Formula  Case  Functional  Remark  Result
bare TiN(100)  inhibitor layer of ethanol (bound by EtOH → C2H5O* + ½ H2), 1.78 nm² cell  r2SCAN+rVV10  this method missed its lab check on layers' densities and losses  number of molecules per unit area at saturation (until sites run out or further molecules gain over 0.9 eV less than the first) 6.7 molecules per nm²
Si(100)(2×1) saturated with one OH/H pair per dimer (all OH on one side of the row)  inhibitor layer of butanethiol (bound by BuSH + OH* → C4H9S* + H2O), 1.18 nm² cell  rev-vdW-DF2//r2SCAN+rVV10  r2SCAN+rVV10 missed its lab check on layers' densities and losses; this layer may not form  number of molecules per unit area at saturation (until sites run out or further molecules gain over 0.5 eV less than the first) 3.4 molecules per nm²
amorphous HfO₂ with 6.7 OH per 100 Å² of surface  inhibitor layer of acetic acid (bound by AcOH + OH* → C2H3O2* + H2O), 1.19 nm² cell  HSE06-D3(BJ)//r2SCAN+rVV10  r2SCAN+rVV10 missed its lab check on layers' densities and losses; one patch of a glass that a learned potential made  number of molecules per unit area at saturation (until sites run out or further molecules gain over 1.0 eV less than the first) 6.7 molecules per nm²
clean Ru(0001) surface  inhibitor layer of aniline (bound by aniline → C6H6N* + ½ H2), 1.57 nm² cell  optB88-vdW//r2SCAN+rVV10  r2SCAN+rVV10 missed its lab check on layers' densities and losses  number of molecules per unit area at saturation (until sites run out or further molecules gain over 2.0 eV less than the first) 2.5 molecules per nm²